Calculations on Ag transport along the Σ7 symmetric tilt grain boundary of fcc Rh (boundary plane (321), tilt axis [-111]) with RPBE (remark: the same calculation in r2SCAN missed its lab check) yield a segregation energy from its most stable site in bulk Rh (negative if bound) of -0.29 eV.